Simulation summary

amorphous InGaZnO4 (cooled at 270 K/ps), O atom (bonded to 1 In and 2 Ga; 3.39 Å from the defect) at interstitial H (charge -1; as H on metal; nearest metals Ga at 1.6 Å, Zn at 2.5 Å, Zn at 2.8 Å, Ga at 3.1 Å and Ga at 3.2 Å) by r²SCAN (remark: such values missed their lab check; a learned potential made the glass; usually not the lowest form at this charge) → quadrupole coupling C_Q of ¹⁷O 4.80 MHz, field-gradient asymmetry η 0.67